Task: estimate the r²SCAN result for AlIr2Sn2 (P-3m1, #164).
Answer: computed band gap 0.00 eV

Task: estimate the PBEsol result for Ti2MoAu (Fm-3m, #225) (remark: without LO-TO splitting).
Answer: top zone-centre optical mode 240 cm^-1

Task: estimate the HSE06 result for Mg2Hg2STe3 (Pmm2) (remark: without LO-TO splitting).
Answer: top zone-centre optical mode 336 cm^-1

Task: estimate the r²SCAN+D3(BJ) result for BeZnTe2 (P3m1, #156) (-2.25% biaxial strain in the (0001) plane).
Answer: computed band gap 1.93 eV

Q: What does PBEsol give for Mg4Sc4ZnAg (Cmmm, #65) (remark: doubtful: it relaxed to a cell whose proportions differ from the given one's by over 8%)?
A: The electronic density of states near the Fermi level (within about 0.2 eV) is 1.170 states/eV per atom, the shear modulus (VRH average) is 21.70 GPa, the Hill-averaged Young's modulus is 57.42 GPa, the Poisson's ratio from the Hill-averaged bulk and shear moduli is 0.323, the isotropic aggregate V_P is 4.851 km/s and the aggregate shear-wave velocity V_S is 2.482 km/s.

Q: What does HSE06 give for Ru2PtAl3 (Cmmm) (at 4.5 GPa)?
A: The lowest optical-branch frequency at the BZ center (negative for an imaginary mode) is 117.4 cm^-1.

Task: estimate the r²SCAN result for Pb4S3Se (C2/m, #12).
Answer: ΔE_f -0.69 eV/atom

Q: What does LDA give for CuIn3As2Se2 (P-4m2, #115)?
A: The mean atomic volume is 25.3 Å³ per atom.

Task: estimate the HSE12s result for BaAgZnIn (R3m, #160) (remark: without LO-TO splitting).
Answer: top zone-centre optical mode 151 cm^-1

Task: estimate the r²SCAN+SOC result for PtPd2Zn (Pmmm, #47).
Answer: electronic density of states near the Fermi level (within about 0.4 eV) 0.788 states/eV per atom

Task: estimate the HSE06 result for AlBAs2 (P-4m2, #115) (-3% biaxial strain in the (100) plane).
Answer: computed band gap 0.74 eV

Q: What does HSE06 give for CaCdZnO3 (P21/m, #11)?
A: The computed band gap is 2.84 eV.

Task: estimate the PBEsol result for Cd3Be2SSe4 (R3m, #160).
Answer: ΔE_f -0.58 eV/atom

Task: estimate the r²SCAN result for Hg3ZnSeSTe2 (Amm2, #38).
Answer: density 7.219 g cm⁻³, mean nearest-neighbour distance 2.587 Å, a-axis length 4.362 Å, cell length b 8.810 Å, c lattice constant 12.37 Å and mean Se–neighbor distance (4 nearest neighbors) 2.625 Å

Q: What does rVV10 give for TlPbFCl2 (P21/m, #11)?
A: The lowest optical-branch frequency at the BZ center (negative for an imaginary mode) is 22.92 cm^-1.

Task: estimate the PBEsol result for GaAl4Sb5 (I-4, #82) (remark: without LO-TO splitting).
Answer: top zone-centre optical mode 310 cm^-1

Task: estimate the r²SCAN result for KNaCa2F2Br4 (Amm2, #38).
Answer: mean atomic volume 27.4 Å³ per atom

Task: estimate the PBEsol result for Zr2GaC (C2/m).
Answer: computed band gap 0.00 eV

Task: estimate the AM05 result for ScZr2Ge6 (P6/mmm).
Answer: computed band gap 0.00 eV

Q: What does PBEsol give for IrAgCu3 (Cm) (+2.4% biaxial strain in the (001) plane)?
A: The mean atomic volume is 13.5 Å³ per atom.

Q: What does r²SCAN+SOC give for Ir3Rh (Pm-3m, #221)?
A: The electronic density of states near the Fermi level (within about 0.2 eV) is 1.000 states/eV per atom.

Q: What does r²SCAN give for Sn2GeSe3 (P3m1) (+1.6% biaxial strain in the (11-20) plane)?
A: The E_strain is 2.561 meV atom⁻¹ and the direction-averaged in-plane stress σ_ip (positive for tension) is 0.940 GPa.

Q: What does r²SCAN+SOC give for TiZnBi (I4/mmm, #139)?
A: The electronic density of states near the Fermi level (within about 0.2 eV) is 0.582 states/eV per atom.

Q: What does MACE-MPA-0 (machine-learned potential) give for SrMg2Sn2 (I4/mmm, #139) (+1.2% uniaxial strain along [110])?
A: The E_strain is 0.598 meV atom⁻¹ and the σ (uniaxial, tension positive) is 0.553 GPa.